Task: estimate the HISS+SOC result for the (001) surface of HfPtGe (space group Pnma) (15.3 Å film).
Answer: theoretical band gap 0.0 eV